| formula | space group | system | theory | remark | result |
|---|---|---|---|---|---|
| cubic Y2O3 | Ia-3 | substitutional F on the O site next to substitutional Ge on the Y site (F_O–Ge_Y) | HSE06 hybrid DFT | some electrons of F_O–Ge_Y(-4) may be the host's own; the host may rearrange around F_O–Ge_Y(-4) | metastable transition level ε(3-/4-) measured from the VBM 5.42 eV; metastable transition level ε(3-/4-) measured down from the CBM 0.24 eV |
| β-Ga2O3 | C2/m | migration of the Br interstitial, charge state -1 | HSE06 hybrid DFT | In r2SCAN a form with the displaced host atom further from the guest, or the host further rearranged, lies up to 0.2 eV below the lowest compact form | migration barrier height along [0 1 0] 0.70 eV |
| Tl3SbS3 | R3m | As on S's site | HSE06 hybrid DFT | - | transition level ε(2+/+) measured from the VBM 0.30 eV; transition level ε(2+/+) measured down from the CBM 1.63 eV; transition level ε(+/-) measured from the VBM 0.88 eV; transition level ε(+/-) measured down from the CBM 1.05 eV |
| defect chalcopyrite ZnGa2S4(110) | I-4 | outermost layer half a layer of GaS2, subsurface ZnGaS2, from the bulk band edges | HSE06 hybrid DFT | - | conduction band minimum below the vacuum level 3.91 eV |
| wurtzite GaP | P63mc | Ga vacancy | HSE06 hybrid DFT | further charges may be stable | transition level ε(+/2-) measured from the VBM 0.90 eV; transition level ε(+/2-) measured down from the CBM 1.27 eV; transition level ε(2-/3-) measured from the VBM 1.18 eV; transition level ε(2-/3-) measured down from the CBM 0.98 eV |
| LiTbSe2 | R-3m | vacant Li site (Va_Li), growth conditions giving the lowest defect formation energy | r2SCAN with HSE06 band edges | further charges may be stable | defect formation energy with E_F halfway between the VBM and CBM 0.13 eV |
| V6SiSb(110) | Pm-3 | outermost layer half a layer of V, subsurface V | r2SCAN meta-GGA | - | surface energy γ 2.53 J/m2 |
| CaSnO3 | R-3 | substitutional F on the O site (F_O), growth conditions giving the lowest defect formation energy | r2SCAN with HSE06 band edges | further charges may be stable | defect formation energy with E_F halfway between the VBM and CBM 0.03 eV |